Computed values

DFT-PBEsol run on α-cristobalite SiO₂(101) surface with 4.9 single silanol groups per nm², band of the O-H stretch of weakly hydrogen-bonded OH bonded to Si (the lower in wavenumber of 2 such; 3 modes per cell) at the reacting site before the step O-SiMe3* + WF6 → O-WF5* + SiMe3F (earlier: SiMe3(NMe2) binds at O-H and loses NMe2 as HNMe2), 1.6 nm² surface cell finished: mean length of the stretching bonds = 0.984 Å